At the DFT (r2SCAN) level, Au<sub>2</sub>Pd<sub>3</sub>Zn<sub>2</sub> [C2/m, monoclinic] shows a mean Bader basin volume (Pd) of 15.8 Å³, a mean Bader basin volume (Au) of 18.7 Å³ and a mean Bader basin volume (Zn) of 11.2 Å³.

At the DFT (r2SCAN) level, Ag<sub>2</sub>RhZn<sub>3</sub> [Cmmm, orthorhombic] shows a width of hyperbolic range of 0.00 eV and a mean interband ε2 from 800 to 2500 nm of 31.

According to DFT (r2SCAN), Ti6Sn2C [P-3m1] has a net moment of 0.00 μB per atom.

According to DFT (r2SCAN), C<sub>2</sub>Fe<sub>2</sub>Y [Fddd, orthorhombic] has a unscreened plasma energy of free electrons of 3.15 eV, a least unscreened plasma energy over polarisations of 2.48 eV, a lowest plasmon of 11.69 eV, a sunlight absorbed by an opaque piece of 47 %, a daylight through a 10 nm film of 24 % and a width of hyperbolic range of 0.00 eV.

According to DFT (r2SCAN), B<sub>2</sub>Li<sub>2</sub>Rh<sub>3</sub> [Pbam, orthorhombic] has an elastic constant (C44) of 91.3 GPa, an elastic constant (C55) of 93.0 GPa and an elastic constant (C66) of 94.0 GPa.

At the r²SCAN+U level, CoTcF6 [R-3] shows a site moments (Co) of 2.64 μB, a site moments (Tc) of -1.72 μB and a site moments (F) of -0.04 μB.

At the r²SCAN+rVV10 shifted to the HSE06 gap level, BiFPbS<sub>2</sub> [P4/nmm, tetragonal] shows a refractive index at long wavelengths of 3.45, an electronic permittivity of 11.9, a refractive index at 589 nm of 4.59, a birefringence at long wavelengths of 0.879, a birefringence at 589 nm of 1.770 and an onset of direct absorption at 1 per μm of 1.47 eV.

At the DFT (r2SCAN) level, PdPt<sub>2</sub>Sc<sub>4</sub>Zn [R-3m, rhombohedral] shows a states at the Fermi level per eV per atom of its element (Sc 3d) of 0.65, a states at the Fermi level per eV per atom of its element (Pd 4d) of 0.30, a states at the Fermi level per eV per atom of its element (Pt 5d) of 0.24 and a states at the Fermi level per eV per atom of its element (Zn 3d) of 0.010.